Computed values

At the PBEsol ΔSCF on r2SCAN geometries level, Ge on Ga's site next to Zn on Ga's site in wurtzite GaN in P63mc (charge 0, atom: Zn with 4 N at 2.00 to 2.07 Å, part of the defect) (remark: such values missed their lab check, which had only other elements) shows a Zn 2p binding energy minus that of zinc substituting for gallium in charge state -1 of 0.49 eV.

At the PBEsol ΔSCF on r2SCAN+rVV10 geometries level, an N atom (bonded to 2 C and W, and to Hf of the surface; one of 2 alike) of intact adsorbed W(NtBu)2(NMe2)2 on (-111)-oriented monoclinic HfO2 after surface hydroxylation (2.3 × 10¹⁴ terminal and 2.3 × 10¹⁴ bridging OH groups/cm²) (coverage 0.57 per nm²) (remark: its lab check passed, but had no case like this; at best metastable, as a reacted form is lower) shows a binding energy Eb of the nitrogen 1s level with respect to the vacuum level of the surface without adsorbates (calibrated to one measured line) of 403.19 eV.

At the LDA + Kubo-Greenwood on PBEsol geometries level, Ru48Ta12N40 in the amorphous state (melt-quenched, atoms at rest) (remark: the same calculation in r2SCAN missed its lab check on glasses; some light atoms bonded to each other; a learned potential made the glass) shows a ρ_res of 195 uOhm cm.

According to r2SCAN, a gallium dangling bond bonded to three N with Si substituted for the gallium atom, near the interface of Si3N4 on the polar faces of GaN (0.6 Å into the GaN from interface 1, the Ga face, (0001), of GaN against Si3N4) (remark: one site in one model; the same calculation in HSE06 missed its lab check) has an ε(+2/+1) − E_VBM, GaN of 1.00 eV and an ε(+1/0) − E_VBM, GaN of 1.76 eV.

According to harmonic transition-state theory on rev-vdW-DF2, the reaction Si2H6* → SiH3SiH2* + H* on Si-terminated IrSi(011) (axes b < a < c) precovered with 5.1 F per nm² (1.57 nm² cell) (remark: this method missed its lab check on clean surfaces' barriers; a bond is so stretched that an adsorbate may be little more than its pieces) has a log10(k_rev/s⁻¹) at 300 °C, per site at unit coverages of -3.3.

According to a mean-field microkinetic model on RPBE//rev-vdW-DF2 (worse than guessing on published processes), thermal ALD of Ni2Al3 on Al-terminated Ni2Al3(10-11) from Ni(iPr-dad)2, then Al(C2H5)3 (doses: 10 Pa for 2 s then 100 Pa for 10 s, with 5 s purges, iPr-dad: 1,4-diisopropyl-1,4-diazabutadiene) (remark: this model missed its lab check; the precursor already loosens a ligand as it lands; the model has no sink for the precursor's carbon, so any that stays limits growth; the cycles deposit an excess of the co-reactant's metal, with solid C favoured; the co-reactant alone keeps depositing its own metal) has a net number of Al atoms deposited per unit area per cycle at 400 °C of 14 atoms/nm² and a net number of Ni atoms deposited per unit area per cycle at 400 °C of 0.00 atoms/nm².

According to HSE06 on r2SCAN+rVV10 geometries, the anatase polymorph of TiO2 with substitution of 1 Ti by Sb and 1 O by N in every 16 formula units (lowest arrangement found, stress-free) (remark: the same calculation in r2SCAN+rVV10 missed its lab check; these methods wrongly put other TiO2 phases below rutile) has an energy difference ΔE relative to the rutile structure of -77.8 meV per formula unit.

According to r2SCAN, GaSb (F-43m) with In on 3.12% of the Ga sites (5.5×10²⁰ cm⁻³) (periodic array of neutral dopants, at the undoped r2SCAN+rVV10 lattice, no spin-orbit coupling) (remark: not checked against measurements) has an energy of the L valley above the CBM (undoped) of 0.194 eV, a doping-induced change in the conduction valley offset EL − Ec of -0.010 eV, an energy of the Δ valley (0.81 of the way from Γ to X) above the conduction band minimum in the undoped host of 0.557 eV and a (EΔ − Ec)_doped − (EΔ − Ec)_undoped for the conduction valley at k = 0.81 ΓX of -0.018 eV.